DFT results

1. CuLuSe2 in No. 12: r2SCAN meta-GGA ionisation energy of a hydrogen-like donor 94.5 meV, effective Bohr radius of a hydrogenic donor 5.2 Å, static dielectric constant for point-charge screening 14.4
2. As2Cu4Li in No. 166: r2SCAN meta-GGA average volume per atom 14.8 Å3/atom
3. SbSc2Se in No. 55: r2SCAN meta-GGA theoretical band gap 0.00 eV
4. NbV7S14 in P-3: r2SCAN meta-GGA average volume per atom 18.1 Å3/atom
5. Mg2O12Te3Zn in No. 162: HSE06 hybrid DFT theoretical band gap 3.30 eV
6. InNaSe6SnTe in No. 5: DD-RSH-CAM with spin-orbit coupling theoretical lowest direct band-to-band transition energy minus band gap in DD-RSH-CAM 0.62 eV
7. HfN4Si2 in No. 166, neutral N-site vacancy: r2SCAN meta-GGA total magnetic moment difference (cell with one vacancy minus perfect cell) 0.00 μB
8. Eu3PtCl3 in I4132: r2SCAN+rVV10 formation enthalpy -2.06 eV per atom
9. O4Rb4Si in No. 82: r2SCANh theoretical band gap 3.60 eV
10. MnAuHg in P4/nmm, (111) surface: r2SCAN meta-GGA electron work function 4.26 eV
11. Sc2TiAl6 in I41/amd: r2SCAN meta-GGA incompressibility 101 GPa
12. AlInMgO4 in No. 91, neutral O-site vacancy, O-rich: r2SCAN meta-GGA formation enthalpy 4.64 eV